{"formula": "ordered Hf0.5Zr0.5O2", "sg": "Pc", "case": "substitutional Si on the Hf site complexed with substitutional Si on the Hf site, polar orthorhombic phase, Hf and Zr in alternate (001) planes, charge +1, spin 1/2, about C1 symmetry, nucleus: Zr with 7 O at 2.09 to 2.29 Å, 3.7 Å from the atom with the most spin", "xc": "PBEsol on HSE06 geometries", "remark": "a lower, rearranged state exists; the isotropic part lacks core polarization", "⁹¹Zr anisotropic hyperfine coupling constant b (A∥ = a + 2b) [MHz]": -0.33}
{"formula": "monoclinic ZrO2", "sg": "P2_1/c", "case": "substitutional C on the O site complexed with substitutional Sc on the Zr site, charge +1, spin 1, on the O site with 3 Zr at a mean 2.09 Å, about C1 symmetry, nucleus: Zr with 6 O at 2.10 to 2.23 Å and 1 C at 2.37 Å, 2.37 Å from the atom with the most spin", "xc": "HSE06", "remark": "the isotropic part lacks core polarization", "⁹¹Zr anisotropic hyperfine coupling constant b (A∥ = a + 2b) [MHz]": -6.02}